HSE06 on r²SCAN geometries predicts that a Ga atom (bonded to 4 O; 2.96 Å from the defect) at an O vacancy (charge 0; the missing O was bonded to 1 In and 2 Ga; nearest metals Ga at 1.6 Å, Ga at 1.7 Å, In at 2.0 Å, Ga at 3.0 Å and Ga at 3.3 Å) in amorphous phase of In-Ga-Zn-O with 1:4:1 cation stoichiometry (remark: such values missed their lab check; a learned potential made the glass) has a quadrupole coupling C_Q of ⁷¹Ga of 13.4 MHz.
harmonic transition-state theory on r²SCAN+rVV10//rev-vdW-DF2 gives the reaction SiBrI3* → SiBrI2* + I* on Si-terminated hexagonal MoSi2(10-11) (remark: the same calculation in rev-vdW-DF2 missed its lab check on barriers; the surface itself rearranges) a log10 of the backward rate constant in s⁻¹ (300 °C, per site at unit coverages) of -6.7.
HSE06 on r²SCAN geometries gives an In atom (bonded to 6 O at 2.02 to 2.37 Å) in InGaZnO4 (amorphous, quench rate = 270 K/ps) (pristine, quenched model 3) (remark: such values missed their lab check, which had only other elements; a learned potential made the glass) a quadrupole coupling C_Q of ¹¹⁵In of -242 MHz.
transition-state theory on r²SCAN+rVV10 gives the reaction Si-H* + MoO2Cl2 → Si-(MoO2Cl2·H)* on H-passivated Si(110) with a single H bonded to every outermost Si atom (surface cell area 1.25 nm², p = 10 Pa) (remark: this method missed its lab check on sticking probabilities; with estimated vibrations) a Arrhenius activation energy of the reaction from the adsorbed state (250 °C) of 0.81 eV, a log10 of the prefactor of the reaction from the adsorbed state in s⁻¹ (250 °C) of 11.8, a log10 of the rate constant of the reaction from the adsorbed state in s⁻¹ (250 °C) of 4.0, a log10 of the reverse rate constant in s⁻¹ (250 °C) of 2.9 and a log10 of the forward rate per site in s⁻¹, ignoring the reverse reaction (250 °C) of -5.7.
DD-PBE0 on r²SCAN+rVV10 geometries gives anatase TiO2 with 1 Zr for Ti in 8 formula units ((101) film at -2% biaxial strain, space group Cm) (remark: not checked against measurements) a calculated band gap of 3.7 eV.
r²SCAN+rVV10 predicts that rearranged bare monoclinic HfO2(001) after adsorption of 5.7 HCl/nm² (lateral cell area of 1.05 nm²) (remark: a rebuilt layer, which a real surface needn't reach) has a shift of the vacuum level from the unmodified surface (against the potential deep in the slab) of 0.05 eV.
one-shot HSE06 on r²SCAN+rVV10 orbitals and geometries gives a slab model of the orthorhombic Pbcn ZrO2 (011) surface (free-standing, 5 cation layers) (indices in the a, b, c = 5.0, 5.6, 5.2 Å setting, adsorbate-free) (remark: this method missed its lab check; the Pbcn crystal isn't quite a minimum; it may have no barrier to the lower form; only metastable; the k-mesh can miss a band edge) an ionisation energy (from the bulk band edge, mean of both faces) of 7.40 eV.
ωB97M-V/SMD//B3LYP-D4 gives the aqueous oxidation of the Ge-H bond of GeH3-H by HO2⁻ (3 further explicit waters, etchant at 1 mol/L, one-step oxidation) (remark: this method missed its lab check; the change with temperature is unreliable; probably too high, as this functional overestimates saddles with a long O-O bond; ωB97M-V's barriers for Ge and SiGe are far above those from measured etch rates) a Gibbs energy barrier at 80 °C (largest rise from the reactants or any minimum reached first) of 146.5 kJ/mol and a log10 of the Eyring rate per bond in s⁻¹ (80 °C, 1 mol/L of etchant) of -8.8.